Calculated properties

[r²SCAN] RuTi (space group Pm-3m), dissolved K, rich limits set by the pure elements or spontaneous vacancies, ignoring other compounds (remark: this method missed its lab check): equilibrium activation energy of diffusion by Ru vacancies, from its most stable site (Ru-rich) = 9.10 eV, equilibrium activation energy of diffusion by Ru vacancies, from its most stable site (Ti-rich) = 4.73 eV